Calculated properties

Crystal & Space group & System & Method & Electron affinity [eV] \\
\hline
HgCd$_{2}$SSe$_{2}$ & No. 44 & (100)-oriented surface, t$_{film}$ = 6.4 Å & PBE+D3 & 4.31 \\
B2NP & P3m1 & (11-20) surface, 4.3 Å film & PBE & 5.22 \\